Within GGA-PBEsol, zinc scandium aluminum oxide (Zn2ScAl3O8) (#166) is found to have a volumetric mass density of 4.540 g/cm3, a mean NN distance of 1.939 Å, a lattice constant a of 5.774 Å, a unit cell dimension c of 14.62 Å and a Sc-site bond length averaged over the 6 nearest neighbours of 2.067 Å.